crystal & symmetry & theory & result \\
\hline
Cu$_{3}$MgSi$_{2}$ & Immm, No. 71 & DFT-r2SCAN & electrons per atom (filled shells, Cu 3d) 9.7; band centre from the Fermi level (filled shells, Cu 3d) -3.70 eV; electrons per atom (filled shells, Si 3p) 3.6; band centre from the Fermi level (filled shells, Si 3p) -3.78 eV \\
C$_{7}$H$_{13}$N$_{3}$O$_{5}$ & P2$_{1}$, No. 4 & r2SCAN+rVV10 & electrons per atom (filled shells, C 2p) 2.6; band centre from the valence band top (filled shells, C 2p) -5.28 eV; electrons per atom (filled shells, H 1s) 0.6; band centre from the valence band top (filled shells, H 1s) -5.24 eV; electrons per atom (filled shells, O 2p) 4.7; band centre from the valence band top (filled shells, O 2p) -3.55 eV \\